{"formula": "Zn3BeS3Se", "sg": "Cm, no. 8", "xc": "DFT (PBEsol)", "V/N [Å3/atom]": 18.7}
{"formula": "MnFePtCo", "sg": "P4mm", "case": "(110) surface, 6.1 Å film", "xc": "MACE-MPA-0 (machine-learned potential)", "surface formation energy [J m-2]": 1.96}
{"formula": "Al4Se3S", "sg": "P3m1", "case": "Cd substituting for Al (site 3 of 4), 1 in 16", "xc": "PBE+D3(BJ)", "remark": "doubtful: the moment doesn't fit the electron count, so bands are partly filled on this k-mesh", "computed largest Eg near the Fermi energy [eV]": 0.754, "computed energy separation between the highest filled and lowest empty states [eV]": 0.000}
{"formula": "HgCdSSe", "sg": "R3m, no. 160", "case": "neutral cadmium antisite on the mercury site, 28-atom supercell, referenced to the pure elements", "xc": "DFT (PBE)", "formation energy E_f [eV]": -0.95}
{"formula": "HfAl2CdO6", "sg": "P-3m1, no. 164", "xc": "DFT (PBEsol)", "computed largest Eg near the Fermi energy [eV]": 1.733, "computed energy separation between the highest filled and lowest empty states [eV]": 1.733}
{"formula": "Al2PSb(11-20) surface", "sg": "R3m, no. 160", "case": "8.3 Å thick film", "xc": "PBE+D3", "remark": "doubtful: it includes the strain energy of another functional's geometry", "surface formation energy [J m-2]": 0.71}
{"formula": "GaIn3TeSe3", "sg": "Cm, no. 8", "case": "2D sheet, 1L", "xc": "PBE+D3(BJ)", "remark": "doubtful", "electron affinity [eV]": 4.29}
{"formula": "Ir3TeSe5", "sg": "Cm, no. 8", "xc": "DFT (PBE)", "N(E) within ~0.4 eV of EF [states/eV per atom]": 0.243, "enthalpy of mixing ΔH_mix from the C2/m end members IrTe2 and IrSe2 [meV atom⁻¹]": 0.272}
{"formula": "wurtzite AlN(11-20) surface", "sg": "P63mc, no. 186", "case": "9.4 Å thick film", "xc": "r2SCAN meta-GGA", "remark": "doubtful: it includes the strain energy of another functional's geometry", "surface formation energy [J m-2]": 2.47}
{"formula": "BiCo4Zr4Sb3", "sg": "P-43m, no. 215", "case": "neutral vacancy on the zirconium sublattice (site 1 of 2), 24-site supercell", "xc": "DFT (PBE)", "remark": "doubtful: the moment doesn't fit the electron count, so bands are partly filled on this k-mesh", "total spin magnetic moment of the cell [Bohr magnetons]": 2.368, "maximum local spin moment [Bohr magnetons]": 0.624}
{"formula": "B3N2P", "sg": "P3m1, no. 156", "xc": "PET-OMat-S (machine-learned potential)", "lowest optical-branch frequency at the BZ center (negative for an imaginary mode) [cm^-1]": 237.0}
{"formula": "GaInTe2", "case": "2D sheet", "xc": "HSE06 hybrid DFT", "remark": "doubtful", "E_vac − E_VBM [eV]": 5.71}
{"formula": "Sn5CdO6", "sg": "Pm, no. 6", "case": "nitrogen substitutional on oxygen (site 3 of 6), 16.7% N-doped", "xc": "PBE+D3(BJ)", "a-axis length [angstrom]": 6.067, "cell length b [angstrom]": 3.906, "c-axis lattice parameter [angstrom]": 8.751, "average nearest-neighbor distance at the 4-coordinate dopant site [angstrom]": 2.206, "relative change in mean atomic volume [%]": -1.481}
{"formula": "MoTaN", "sg": "P4/nmm, no. 129", "case": "phosphorus substitutional on nitrogen, sublattice concentration 1/8", "xc": "LAK", "N(E) within ~0.4 eV of EF [states/eV per atom]": 0.259}
{"formula": "NbTiO4(100) surface", "sg": "I-4m2, no. 119", "case": "5.9 Å thick film", "xc": "DFT (PBEsol)", "net spin moment [Bohr magnetons per atom]": 0.02}
{"formula": "orthorhombic PbF2", "case": "gold substitutional on lead, sublattice concentration 1/8", "xc": "r2SCAN meta-GGA", "computed largest Eg near the Fermi energy [eV]": 2.329, "computed energy separation between the highest filled and lowest empty states [eV]": 1.350, "lab value": "undoped PbF2 (phase not stated): band gap = 5.8 eV (300 K)"}
{"formula": "CdZn3O4", "sg": "Cm", "case": "neutral Cd vacancy (site 2 of 2), 32-atom cell, from the pure elements", "xc": "MACE-MPA-0 (machine-learned potential)", "formation energy E_f [eV]": 3.73}
{"formula": "SnNi3(100) surface", "sg": "Pmmn, no. 59", "case": "6.4 Å thick film", "xc": "DFT (PBE)", "⟨dNN⟩ [angstrom]": 2.569, "slab thickness between the outermost nuclei [angstrom]": 4.554, "minimum interatomic distance [angstrom]": 2.538}
{"formula": "ZnS", "sg": "Cm, no. 8", "case": "neutral vacancy on the sulfur sublattice (site 4 of 7), 42-atom supercell, Zn-rich conditions", "xc": "WC", "remark": "doubtful: it includes the strain energy of another functional's geometry", "formation energy E_f [eV]": 2.09}
{"formula": "Al4In2As3P3", "sg": "P3m1, no. 156", "xc": "DFT (PBEsol)", "ρ [g cm⁻³]": 3.904, "⟨dNN⟩ [angstrom]": 2.446, "a-axis length [angstrom]": 4.020, "c-axis lattice parameter [angstrom]": 19.92, "mean bond length at the As site for 4-fold coordination [angstrom]": 2.507, "mean bond length at the P site for 4-fold coordination [angstrom]": 2.442}
{"formula": "θ-Al2O3", "sg": "C2/m", "case": "(001) surface, 16.5 Å film", "xc": "HSE06@PBE", "electron affinity [eV]": 3.32, "lab value": "Al2O3 (amorphous): electron affinity = 3 eV"}
{"formula": "cubic BAs(110) surface", "sg": "F-43m, no. 216", "case": "15.2 Å thick film", "xc": "r²SCAN+D3(BJ)", "remark": "doubtful: it includes the strain energy of another functional's geometry", "surface formation energy [J m-2]": 1.85}
{"formula": "MoTaS2Te2", "sg": "P3m1, no. 156", "case": "arsenic substitutional on sulfur (next to 3 Mo), sublattice concentration 1/8", "xc": "PBE+D3(BJ)", "remark": "doubtful: the cell may not be fully relaxed", "a-axis length [angstrom]": 3.410, "c-axis lattice parameter [angstrom]": 12.71, "relative change in mean atomic volume [%]": 0.580}
{"formula": "NbTa", "sg": "P21/m, no. 11", "xc": "DFT (PBEsol)", "bulk modulus [GPa]": 197}
{"formula": "Al2InN3", "sg": "P63mc, no. 186", "case": "carbon substitutional on nitrogen (next to 1 Al and 3 In), sublattice concentration 1/18", "xc": "DFT (PBEsol)", "a-axis length [angstrom]": 3.236, "c-axis lattice parameter [angstrom]": 16.04, "average nearest-neighbor distance at the 4-coordinate dopant site [angstrom]": 2.059, "relative change in mean atomic volume [%]": 0.473}
{"formula": "Y2CH2", "sg": "P-3m1, no. 164", "xc": "vdW-DF-C09", "N(E) within ~0.4 eV of EF [states/eV per atom]": 0.180}
{"formula": "Ge3Si3N8", "sg": "C2, no. 5", "case": "aluminum substitutional on silicon (site 1 of 2), sublattice concentration 1/6", "xc": "PBE0", "computed largest Eg near the Fermi energy [eV]": 3.772, "computed energy separation between the highest filled and lowest empty states [eV]": 0.000, "total spin magnetic moment of the cell [Bohr magnetons]": 1, "maximum local spin moment [Bohr magnetons]": 0.087}
{"formula": "ZnNaSb(100) surface", "sg": "P4/nmm, no. 129", "case": "6.6 Å thick film", "xc": "r2SCAN meta-GGA", "E_vac − E_VBM [eV]": 3.66}
{"formula": "fluorite CdF2", "sg": "Fm-3m", "case": "(110) surface, 9.7 Å film", "xc": "DFT (PBE)", "E_vac − E_VBM [eV]": 7.32, "lab value": "CdF2 (Fm-3m): ionisation energy = 11.7 eV (photoemission threshold, UPS)"}
{"formula": "Mo3WSi8", "sg": "C2/m, no. 12", "case": "neutral vacancy on the silicon sublattice (site 2 of 4), 36-site supercell", "xc": "r2SCAN meta-GGA", "avg. 1NN radial relaxation around the defect (+ outward, − inward) [angstrom]": -0.010, "displacement d_max of the most displaced host atom [angstrom]": 0.098}
{"formula": "GaInS3", "sg": "R3c, no. 161", "case": "neutral vacancy on the gallium sublattice, 40-site supercell", "xc": "optB86b-vdW", "remark": "doubtful", "total spin magnetic moment of the cell [Bohr magnetons]": 0.230, "maximum local spin moment [Bohr magnetons]": 0.030}
{"formula": "W2TaC3", "sg": "P-6m2, no. 187", "case": "neutral tantalum antisite on the tungsten site, 24-atom supercell, referenced to the pure elements", "xc": "DFT (PBEsol)", "formation energy E_f [eV]": 0.11}